DFT results

| crystal | system | functional | remark | result |
|---|---|---|---|---|
| Zn diffusion along the coincidence interface of Rh(111) with Ti-terminated TiN(111) | matched at 16:13 surface cells, rotated by 13.9°, TiN strained by -0.4% and -0.4% | r²SCAN | this method missed its lab check; an idealized interface | excess energy of Zn on a substitutional site over the most favorable Zn configuration there 0.00 eV |
| Zn diffusion along the coincidence interface of Cu(111) with β-Si3N4(0001) | matched at 9:1 surface cells, rotated by 0°, Si3N4 strained by -0.3% and -0.3% | RPBE | the same calculation in r2SCAN missed its lab check; an idealized interface | excess energy of Zn on a substitutional site over the most favorable Zn configuration there 0.00 eV; relative energy of the substitutional Zn–vacancy pair on Cu sites, referenced to the most stable Zn state there 0.58 eV; E(Zn interstitial or interstitialcy) − E(most stable Zn state there) 0.30 eV |